Calculated properties

1. K3B5O8(OH)2 (Fdd2): DFT (r2SCAN) energy above the ground-state hull 3 meV/atom, atomization energy per atom 5.66 eV atom⁻¹, volumetric mass density 2.18 g/cm3